| Compound | Case | Theory | Remark | ΔE_f w.r.t. 0.75 SrHfO3 + 0.25 SrSnO3 (both perovskite) [meV per formula unit] |
|---|---|---|---|---|
| Hf-site-substituted SrHfO3 in the perovskite structure (2 Sn per 8 f.u.) | one quasi-random structure, cell and atomic positions fully optimized | DFT (LDA) | not checked against measurements | -24.9 |